[LAK on r²SCAN geometries] amorphous InGaZnO4 of low density (5.24 g/cm³), O atom (bonded to 2 In and 1 Zn; 3.27 Å from the defect) at an O vacancy holding one H (charge -1; as H on metal; the missing O was bonded to 2 Ga and 1 Zn; nearest metals Ga at 1.8 Å, Ga at 1.9 Å, Zn at 2.4 Å, Zn at 3.1 Å and Zn at 3.3 Å) (remark: such values missed their lab check; a learned potential made the glass; metals trap two of the electrons, and in HSE06 such forms are almost never as stable as charge +1): ¹⁷O C_Q = 3.68 MHz